First-principles data

formula & space group & system & method & remark & result \\
\hline
CuAu-ordered GaAlAs2 & P-4m2 & O on As's site, an ordered alloy & hybrid DFT (HSE06) & - & distance from the O atom to its nearest neighbour, Al (charge +1) 1.76 Å; displacement of the O atom from the lattice site (charge +1) 0.67 Å; distance from the O atom to its nearest neighbour, Al (charge -1) 1.73 Å; displacement of the O atom from the lattice site (charge -1) 1.08 Å \\
a Si dangling bond (backed by three Si) near the interface of HfO2/SiO2 on Si(001) & - & 0.6 Å into the Si from interface 4, the lower (001) face of Si against SiO2, total charge 0, reaction: Si• + HF → Si-F + H & r2SCAN + harmonic transition-state theory & one path at one site in one model; the released atom ends up bonded, not free; only H's modes are counted; no tunnelling; not checked against measurements & kinetic isotope effect on the reverse rate, hydrogen over deuterium (at 125 °C) 1.8; kinetic isotope effect on the reverse rate, hydrogen over deuterium (at 400 °C) 1.6 \\
gaseous BMe3(AsH3) & - & name: (arsine)trimethylboron & ωB97X-D3(BJ) & - & B-C distance (center to ligand) 1.577 Å; B-As distance 3.367 Å; smallest As-B-C angle 80 degrees; largest As-B-C angle 105 degrees; smallest C-B-C angle 120 degrees; largest C-B-C angle 121 degrees \\
C$_{6}$H$_{6}$ overlayer on tetragonal WSi$_{2}$(112) with Si termination & - & 1.66 nm² surface supercell & optB88-vdW//rev-vdW-DF2 & not checked against measurements; a forced packing, past saturation; lies above a mixture of thinner and denser layers in rev-vdW-DF2 & mean adsorption energy per adsorbate (negative if bound) (3.0 per nm²) -0.08 eV \\
gaseous Mg(iPr-fmd)2 & - & iPr-fmd: N,N'-diisopropylformamidinato & PBE0-D3(BJ) & - & dipole moment 0.00 D; HOMO energy -5.62 eV; calculated HOMO-LUMO gap 5.41 eV; zero-point energy 1135.2 kJ/mol; standard entropy at 298 K 688 J/(mol K); harmonic wavenumber of the strongest infrared band 1627 cm-1 \\
C & Fd-3m & interstitial C next to interstitial H, charge 0, spin 1/2, about Cs symmetry, nucleus: C with 4 C at 1.41 to 1.58 Å, 1.41 Å from the atom with the most spin & hybrid DFT (HSE06) & - & isotropic ¹³C hyperfine coupling a -26.1 MHz; axial ¹³C hyperfine coupling b (A∥ = a + 2b) -1.45 MHz; net spin on the atom (in its Voronoi cell) -0.002 electrons; net s spin on the atom (in its PAW sphere) -0.004 electrons; net p spin on the atom (in its PAW sphere) -0.018 electrons \\
the gas-phase dissociative ionization e⁻ + CuHF → CuH⁺ + F + 2 e⁻ & - & - & CCSD(T)//ωB97X-D3(BJ) & not checked against measurements & thermochemical threshold energy at 0 K 12.81 eV \\
anatase TiO2 with 4 interstitial H and 1 Ti vacancy in 8 formula units & - & most stable of the configurations tested, unstressed & r2SCAN+rVV10 & this method missed its lab check; these methods wrongly put other TiO2 phases below rutile & energy relative to the rutile phase 14.5 meV per formula unit \\
clean Mo(110) & - & reaction SiH2(NEt2)2 → SiH(NEt2)2* + H* (SiH2(NEt2)2 = bis(diethylamino)silane) at a full inhibitor layer of (dimethylamino)trimethylsilane (bound by SiMe3(NMe2) → SiC5H14N* + ½ H2; 2.0 per nm²), less one molecule per cell,, 1.54 nm² surface unit cell & r2SCAN+rVV10 & not checked against measurements & transition-state energy (relative to the separated reactants) -3.31 eV; activation barrier (from the adsorbed state) 0.11 eV; reaction energy (from the separated reactants to the adsorbed products) -3.68 eV \\
transition state in the aqueous cleavage of the Si-O bond of Si(CH3)3-OSi(OH)3 (a cluster model of a silylated oxide or low-k film) by water (helped by H2PO4⁻) & - & 3 further explicit waters, etchant at 1 mol/L, direct path with no adduct; at this point: Si-O forms, Si-O breaks and 4 H transfers & B3LYP-D4/C-PCM & - & Si-O distance (bond to the leaving group) 2.369 Å; magnitude of the imaginary frequency 75 cm-1; Si-O distance (forming bond) 1.892 Å; angle between the forming bond and the bond to the leaving group 176 degrees \\
amorphous HfO$_{2}$ surface bearing 6.7 OH groups per nm² & - & reaction O-H* + HfCp2Cl2 → O-Hf(C5H5)2Cl* + HCl (HfCp2Cl2 = dichlorobis(cyclopentadienyl)hafnium) at a full inhibitor layer of acetylacetone (enol) (bound by Hacac + OH* → C5H7O2* + H2O; 3.3 per nm²), less one molecule per cell,, 1.19 nm² surface unit cell & ωB97M-V//r2SCAN+rVV10 & not checked against measurements; a spectator ligand has slipped on or left its metal; one patch of a glass that a learned potential made & reaction energy (from the separated reactants to the separated products) 2.60 eV \\
cubic indium oxide & - & F-Mg pair (FO–MgIn), charge +1, spin 1/2, on the In site with 6 O at a mean 2.18 Å, about C1 symmetry, nucleus: In with 5 O at 2.08 to 2.19 Å, 2.57 Å from the atom with the most spin & hybrid DFT (HSE06) & - & quadrupole coupling eQVzz/h of ¹¹⁵In 136 MHz; field-gradient asymmetry η 0.60; net spin on the atom (in its Voronoi cell) -0.005 electrons; net s spin on the atom (in its PAW sphere) -0.009 electrons; net p spin on the atom (in its PAW sphere) -0.008 electrons; net d spin on the atom (in its PAW sphere) 0.008 electrons \\
gas-phase dissociative electron attachment e⁻ + InMe(NH3) → InMe⁻ + NH3 & - & - & ωB97M-V//ωB97X-D3(BJ) & not checked against measurements & thermochemical threshold energy at 0 K 0.22 eV \\
an isolated pair of neutral Ir and Pt atoms & - & lowest electronic state found & scalar-relativistic r2SCAN & - & energy of the next electron configuration found above the lowest (1.1 Å apart) 0.40 eV; energy of the next electron configuration found above the lowest (1.2 Å apart) 0.16 eV; energy of the next electron configuration found above the lowest (1.3 Å apart) 0.67 eV; energy of the next electron configuration found above the lowest (1.4 Å apart) 0.57 eV; energy of the next electron configuration found above the lowest (1.5 Å apart) 0.16 eV; energy of the next electron configuration found above the lowest (1.6 Å apart) 0.17 eV \\
splitting of surface-bound Al(N(CH$_{3}$)$_{2}$)Br into adsorbed Al(N(CH$_{3}$)$_{2}$) and one bromine adatom on an Al$_{3}$Ti(110) slab terminated by aluminum & - & - & r2SCAN+rVV10//rev-vdW-DF2 & the same calculation in rev-vdW-DF2 missed its lab check; the top lies below the separated reactants or products & activation barrier from the adsorbed reactant 0.87 eV \\
an isolated pair of neutral Ar and Ta atoms & - & lowest electronic state found, relative to the separate atoms & scalar-relativistic Hartree-Fock & not checked against measurements & interaction energy (0.3 Å apart) 7629.7 eV; interaction energy (0.35 Å apart) 5093.9 eV; interaction energy (0.4 Å apart) 3519.2 eV; interaction energy (0.45 Å apart) 2471.4 eV; interaction energy (0.5 Å apart) 1768.9 eV; interaction energy (0.6 Å apart) 973.4 eV \\
Pca2₁ HfO$_{2}$ with 6.25% Al on cation sites and compensating vacancies on 1.56% of O sites, dopants filling adjacent cation planes perpendicular to the b axis in turn & - & no applied stress, Hf$_{30}$Al$_{2}$O$_{63}$ supercell, polarity inversion in 32 f.u. via the lowest-energy unconstrained route found & DFT-LDA & not checked against measurements & switching barrier 20.2 meV per formula unit \\
MeSH adsorbed on bare TiN(100) & - & undissociated, 0.86 molecules/nm² & r2SCAN+rVV10 & - & shortest bond from adsorbate S to surface Ti 2.66 Å; largest change in S-H bond length on adsorption 0.006 Å; largest change in C-H bond length on adsorption 0.004 Å; largest change in S-C bond length on adsorption 0.001 Å \\
densified SiO$_{2}$ glass & - & one H2O molecule, at rest in the deepest energy well of a single cell, centered 2.06 Å from the closest atom of the undisturbed matrix, with a closest contact of 1.47 Å between H and O & r2SCAN+rVV10 & the glass is a bond-switching model & harmonic wavenumber of the guest with the glass held still (7th highest mode) 530 cm-1; harmonic wavenumber of the guest with the glass held still (8th highest mode) 430 cm-1; harmonic wavenumber of the guest with the glass held still (9th highest mode) 270 cm-1 \\
clean Ru(0001) & - & surface Ru atom (bonded to 9 Ru, and to Hf of the adsorbate; level with the adsorbate-free surface's top heavy atom) beside the adsorbed product of the step Hf(NMe2)4 → Hf(NMe2)3* + NMe2*, adsorbed at a surface density of 0.99 × 10¹⁴ per cm² & r2SCAN on r2SCAN+rVV10 geometries & the product may have lower forms & Bader charge of Ru (ground state) -0.38 e; Bader charge of Ru (with the core hole, counting its charge) -0.63 e \\
amorphous indium gallium zinc oxide with an atomic ratio of In:Ga:Zn = 10:1:1 & - & O atom (bonded to 4 In; 2.71 Å from the defect) at an O vacancy holding one H (charge +1; as H on metal; the missing O was bonded to 4 In; nearest metals In at 2.1 Å, In at 2.2 Å, In at 2.3 Å, In at 2.6 Å and In at 3.5 Å) & DFT (r2SCAN) & not checked against measurements; a learned potential made the glass; without the cell's charged background, about 0.2 eV higher per unit of positive charge; with the core hole its sign may differ & initial-state O 1s binding-energy shift (relative to its element's mean in the defect-free film) 0.53 eV; initial-state O 1s binding-energy shift (relative to the same atom without the defect) 0.11 eV \\
Ir(111), with a quarter layer of O in fcc hollows (2×2) & - & Cl atom (bonded to Ir of the surface) of adsorbed atomic Cl, coverage 0.98 per nm² & r2SCAN on r2SCAN+rVV10 geometries & - & Bader charge of Cl (ground state) -0.38 e; Bader charge of Cl (with the core hole, counting its charge) 0.07 e; adsorbate's gain of Bader electrons with the core hole (which overstates the charge transfer) 0.56 \\
Ru + La system (two neutral atoms in free space) & - & lowest-lying state found, measured from the free-atom dissociation limit & scalar-relativistic CCSD(T) & not checked against measurements; less sure, as one determinant describes the pair poorly & interaction energy (1.8 Å apart) -2.357 eV; interaction energy (2 Å apart) -4.955 eV \\
wurtzite-structure ZnO with 16.7% of its cation sites occupied by Mg & - & (0001) layer biaxially strained by -2%, one quasi-random Zn$_{40}$Mg$_{8}$O$_{48}$ structure, one polar domain & r2SCAN+rVV10 & not checked against measurements & elastic constant C11 214 GPa; elastic constant C12 136 GPa; elastic constant C13 122 GPa; elastic constant C33 255 GPa; elastic constant C44 34 GPa \\
Co monomer on Rh(100) & - & - & transition-state theory on RPBE with r2SCAN+rVV10's prefactor & the same calculation in r2SCAN+rVV10 missed its lab check on barriers & rate per path of hopping in the easiest direction (25 °C) 0.57 s⁻¹; rate per path of hopping in the easiest direction (100 °C) 220 s⁻¹; rate per path of hopping in the easiest direction (250 °C) 190000 s⁻¹; rate per path of hopping in the easiest direction (400 °C) 8e+06 s⁻¹ \\
amorphous In-Ga-Zn oxide (In:Ga:Zn = 4:2:3) & - & O atom (bonded to 1 In, 1 Ga and 1 Zn; 2.21 Å from the defect) at an O vacancy (charge 0; the missing O was bonded to 2 In and 2 Ga; nearest metals Ga at 1.5 Å, Ga at 1.9 Å, In at 2.4 Å, In at 2.5 Å and Zn at 3.5 Å) & LAK on r2SCAN geometries & such values missed their lab check; a learned potential made the glass; it may ionize in a larger cell & quadrupole coupling C_Q of ¹⁷O 5.37 MHz \\
P21/c monoclinic phase of HfO$_{2}$ with Sr dopants at 6.25% of cation sites and charge-neutralizing O vacancies at 3.12% of sites & - & in-plane lattice fixed to the polar phase's (001) plane at +2% biaxial strain, most stable orientation of this phase, one Hf$_{30}$Sr$_{2}$O$_{62}$ special quasirandom structure & r2SCAN+rVV10 & - & mean Bader charge of Sr 1.59 e; mean Bader charge of Hf 2.71 e; mean Bader charge of O -1.36 e \\
interstitial C at the coherent interface of C54 TiSi2(001) with O-terminated α-quartz SiO2(0001) & - & one solute atom per 0.59 nm², matched at 1:1 surface cells, rotated by 0.1°, SiO2 strained by -2.9% and -3.4%, with a the shortest axis and c the longest & DFT (r2SCAN) & not checked against measurements; an idealized interface, with no sites tried inside the SiO2 & segregation energy from an interstitial site in bulk TiSi2 (negative if bound) (most stable site) -1.94 eV \\
4H-SiC(0001), with one OH on each top Si atom & - & reaction Mo(CO)6 → Mo(CO)5* + CO, 0.98 nm² cell, gas at 10 Pa & transition-state theory on r2SCAN+rVV10 & this method missed its lab check on sticking probabilities; on the hexagonally stacked one of this polytype's two terraces & log10 of the net rate per site in s⁻¹, ignoring competing reactions (150 °C) -13.1; log10 of the net rate per site in s⁻¹, ignoring competing reactions (250 °C) -10.5; log10 of the net rate per site in s⁻¹, ignoring competing reactions (350 °C) -8.7; log10 of the net rate per site in s⁻¹, ignoring competing reactions (450 °C) -7.4 \\
gaseous GeCl3(NC4H8) & - & name: trichloro(pyrrolidino)germane & binary-encounter-Bethe (BEB) theory on Hartree-Fock orbitals with an ωB97M-V threshold & not checked against measurements & total electron-impact ionization cross section at 70 eV 22.9 Å²; total electron-impact ionization cross section at 100 eV 22.3 Å²; total electron-impact ionization cross section at 200 eV 17.6 Å²; total electron-impact ionization cross section at 500 eV 10.2 Å²; total electron-impact ionization cross section at 1000 eV 6.17 Å² \\
V_O defect in amorphous In-Zn oxide, In/Zn = 5/1 & - & site-averaged & DD-PBE0 & a learned potential made the glass; may be too deep; leaves out levels buried in the valence band, so may be too shallow; some of its traps are shallow in r2SCAN, and may ionise in a larger cell & filled Kohn-Sham defect level relative to the conduction band minimum (charge 0) -1.28 eV \\
formation of acac_ads and H_ads from Hacac_ads on the Cu(111) slab & - & Hacac: acetylacetone (enol), acac: acetylacetonate & rev-vdW-DF2 & - & O-H distance in the transition state (breaking bond) 1.42 Å; magnitude of the transition state's imaginary frequency (rigid slab) 1057 cm-1; net Bader charge on the adsorbate in the transition state -0.46 e; zero-point correction to the forward barrier -0.22 eV \\